formula & symmetry & system & theory & result & observed \\
\hline
GaAlN$_2$ & No. 160 & - & PET-OMAD-S (machine-learned potential) & elastic stiffness constant C$_{44}$ 92.81 GPa; polycrystalline Poisson's ratio ν (Hill average) 0.260; empirically predicted hardness H$_V$ 16.20 GPa; longitudinal sound velocity v$_l$ (polycrystalline) 8.363 km s⁻¹; transverse elastic wave velocity in the polycrystal 4.761 km s⁻¹; θ$_D$ from elastic constants 709.8 K & - \\
Zr2TaC3 & P-3m1 & - & DFT-PBEsol & density 9.168 g/cc; average nearest-neighbor distance 2.274 Å; lattice parameter a 3.240 Å; unit cell dimension c 7.960 Å; avg. NN distance at the Ta site (6 neighbors) 2.242 Å & - \\
ZnO & F-43m & - & DFT-PBEsol & polycrystalline Poisson's ratio ν (Hill average) 0.379; longitudinal sound velocity v$_l$ (polycrystalline) 5.887 km s⁻¹; transverse elastic wave velocity in the polycrystal 2.603 km s⁻¹; θ$_D$ from elastic constants 384.4 K & ZnO (P63mc): longitudinal speed of sound = 6.33 km/s, Debye temperature = 419 K (298 K, from elastic constants, sound velocities); ZnO (hexagonal, P63mc): Poisson's ratio = 0.358 (polycrystal, 293 K); ZnO (wurtzite, P63mc): transverse speed of sound = 2.945 km/s \\
rock-salt BaSe & Fm-3m & at 4 GPa & GW (G0W0 from PBEsol) & theoretical E$_g$ (direct) 3.013 eV & BaSe (NaCl type, Fm-3m) at ambient pressure: smallest direct gap = 3.66 eV (single crystal, 2 K, direct gap at X point) \\